reaction Mo(CH2CCH2)Cp(CO)2* → MoCp(CO)2* + CH2CCH2* on Mo(111)
functional: optB88-vdW//rev-vdW-DF2
remark: the same calculation in rev-vdW-DF2 missed its lab check
activation barrier relative to the adsorbed reactant: 0.69 eV

the reaction AlH3(N(CH3)3)* → AlH2(N(CH3)3)* + H* on Al-terminated θ-CuAl2(001) precovered with 1.1 acac per nm², 1.83 nm² cell, acac: acetylacetonate
functional: optB88-vdW//rev-vdW-DF2
remark: the same calculation in rev-vdW-DF2 missed its lab check on clean surfaces' barriers
activation barrier relative to the adsorbed reactant: 0.62 eV
transition-state energy referenced to the vapor-phase reactant: -1.04 eV

reaction Ta(N(CH3)2)4(NH3)* → Ta(N(CH3)2)4* + NH3* on N-terminated ε-TaN(10-11)
functional: optB88-vdW//rev-vdW-DF2
remark: the same calculation in rev-vdW-DF2 missed its lab check
activation barrier relative to the adsorbed reactant: 0.47 eV

Si(CH₃)(OC(CF₃)(CHC(CF₃)(O)))* → SiOC(CF₃)(CHC(CF₃)(O))* + CH₃* on Cu(111)
functional: rev-vdW-DF2
remark: this method missed its lab check
activation barrier relative to the adsorbed reactant: 1.63 eV

CH₃CHC(a) → CH₂CHC(a) + H(a) on the Si-terminated (111) face of TiSi₂, Strukturbericht C54
functional: rev-vdW-DF2
remark: this method missed its lab check
activation barrier relative to the adsorbed reactant: 1.26 eV

the reaction Rh(EtCp)(chd)* → Rh(cyclo[CH2CHCHCHCHCH])(EtCp)* + H* on Rh(111), chd: 1,3-cyclohexadiene
functional: optB88-vdW//rev-vdW-DF2
remark: the same calculation in rev-vdW-DF2 missed its lab check
activation barrier relative to the adsorbed reactant: 0.76 eV
transition-state energy referenced to the vapor-phase reactant: -0.75 eV

the reaction TiCp(NH)Cl3* → TiCp(NH)Cl2* + Cl* on N/Ti-terminated TiN(100)
functional: optB88-vdW//rev-vdW-DF2
remark: the same calculation in rev-vdW-DF2 missed its lab check
activation barrier relative to the adsorbed reactant: 0.50 eV

Ru(CH₃C(CH)C(CH₂)CH₃)(CO)₃(ads) → Ru(CO)₃(ads) + CH₃C(CH)C(CH₂)CH₃(ads) on Ru(0001)
functional: RPBE//rev-vdW-DF2
remark: the top lies below the separated reactants or products
activation barrier relative to the adsorbed reactant: -0.09 eV

CH₃C(CH)CH* → CH₃CCH* + CH* on Si-terminated Mo₃Si(110)
functional: r²SCAN+rVV10//rev-vdW-DF2
remark: the same calculation in rev-vdW-DF2 missed its lab check
activation barrier relative to the adsorbed reactant: 1.17 eV

the reaction CF* → C* + F* on Ir(211)
functional: r²SCAN+rVV10//rev-vdW-DF2
remark: the same calculation in rev-vdW-DF2 missed its lab check
activation barrier relative to the adsorbed reactant: 1.03 eV

loss of one H atom from adsorbed CH₂CH₂I to the Ni(111) surface, leaving CH₂CHI* and H*
functional: r²SCAN+rVV10//rev-vdW-DF2
remark: the same calculation in rev-vdW-DF2 missed its lab check; the path may rise further; only an estimate, as no saddle converged; a reactant or product has no intact minimum; further bonds break past the saddle
activation barrier relative to the adsorbed reactant: 0.04 eV

the reaction TaF* → Ta* + F* on Si-terminated TaSi2(10-12)
functional: r²SCAN+rVV10//rev-vdW-DF2
remark: the same calculation in rev-vdW-DF2 missed its lab check; the top lies below the separated reactants or products
activation barrier relative to the adsorbed reactant: 1.33 eV

reaction Mo((CH3)3CN)2(N(CH3)2)N* → Mo((CH3)3CN)2(N(CH3)2)* + N* on Mo/N-terminated β-Mo2N(001)
functional: rev-vdW-DF2
remark: this method missed its lab check; the program warned about an electronic state
activation barrier relative to the adsorbed reactant: 0.97 eV

SiClI(ads) → SiCl(ads) + I(ads) on Si-terminated PtSi(011) (axes b < a < c)
functional: r²SCAN+rVV10//rev-vdW-DF2
remark: the same calculation in rev-vdW-DF2 missed its lab check
activation barrier relative to the adsorbed reactant: 0.05 eV

surface decomposition of CH₃CHCH₂* to CH₃CHCH* + H* on the Al termination of Al₃Ti(110)
functional: optB88-vdW//rev-vdW-DF2
remark: the same calculation in rev-vdW-DF2 missed its lab check
activation barrier relative to the adsorbed reactant: 0.88 eV
transition-state energy referenced to the vapor-phase reactant: 0.43 eV

dissociation of C₂H₅* into C₂H₄* and H* on Si-terminated hexagonal MoSi₂(101̄1)
functional: optB88-vdW//rev-vdW-DF2
remark: the same calculation in rev-vdW-DF2 missed its lab check; the surface itself rearranges
activation barrier relative to the adsorbed reactant: 1.36 eV

HF* → F* + H* on Ru/Si-terminated CsCl-type RuSi(110)
functional: optB88-vdW//rev-vdW-DF2
remark: the same calculation in rev-vdW-DF2 missed its lab check
activation barrier relative to the adsorbed reactant: 0.56 eV
transition-state energy referenced to the vapor-phase reactant: 0.35 eV

the reaction Al(CH3CH(CH2)CH3)2(acac)* → Al(CH3CH(CH2)CH3)(acac)* + CH3CH(CH2)CH3* on Al/Ni-terminated NiAl(110), acac: acetylacetonate
functional: RPBE//rev-vdW-DF2
remark: the reactant is unbound in this method, so this means little
activation barrier relative to the adsorbed reactant: 0.65 eV

the reaction Ni(iPr-amd)2* → Ni(iPr-amd)* + iPr-amd* on Ni/Si-terminated NiSi(111), iPr-amd: N,N'-diisopropylacetamidinate
functional: RPBE//rev-vdW-DF2
remark: the barrier may be far too high, as the path may not begin at the reactant's lowest pose
activation barrier relative to the adsorbed reactant: 0.97 eV
transition-state energy referenced to the vapor-phase reactant: 0.86 eV

N₂(ads) → 2 N(ads) on W(110)
functional: rev-vdW-DF2
remark: this method missed its lab check
activation barrier relative to the adsorbed reactant: 0.35 eV
transition-state energy referenced to the vapor-phase reactant: -1.35 eV

formation of Al(CH₃CH(CH₂)CH₃)2* and (Cp)* from Al(CH₃CH(CH₂)CH₃)2(Cp)* on Al₃Sc(111) terminated by both Al and Sc atoms
functional: r²SCAN+rVV10//rev-vdW-DF2
remark: the same calculation in rev-vdW-DF2 missed its lab check
activation barrier relative to the adsorbed reactant: 0.06 eV
transition-state energy referenced to the vapor-phase reactant: -1.53 eV

CH₃CH₂CH₂CH(ads) → CH₃CH₂CH₂C(ads) + H(ads) on HfSi(210) (Si termination, b < c < a setting)
functional: optB88-vdW//rev-vdW-DF2
remark: the same calculation in rev-vdW-DF2 missed its lab check
activation barrier relative to the adsorbed reactant: 1.13 eV

reaction Al(CH3CH(CH2)CH3)(Me-amd)* → Al(CH3CH(CH2)CH3)* + Me-amd* on Al-terminated RuAl(100), Me-amd: N,N'-dimethylacetamidinate
functional: optB88-vdW//rev-vdW-DF2
remark: the same calculation in rev-vdW-DF2 missed its lab check
activation barrier relative to the adsorbed reactant: 0.76 eV

CH₂OH(ads) → CH₂(ads) + OH(ads) on mixed-terminated (Co/Si) CoSi(100)
functional: rev-vdW-DF2
remark: this method missed its lab check
activation barrier relative to the adsorbed reactant: 0.15 eV